Q: What does r2SCAN give for amorphous SiO2 with one added Cu atom (in the 0 charge state, mean over the most stable site of each cell) (remark: not checked against measurements; a learned potential made the glass)?
A: The formation energy in the Cu-rich limit (bulk Cu reference) is 3.45 eV and the solution energy relative to a free Cu atom is -0.45 eV.

Task: estimate the PBEsol on r²SCAN geometries result for Ir replacing Al (Ir_Al) in copper dialuminide (I4/mcm, #140) (remark: not checked against measurements).
Answer: Ir impurity formation energy, referenced to bulk Ir and bulk Al -0.19 eV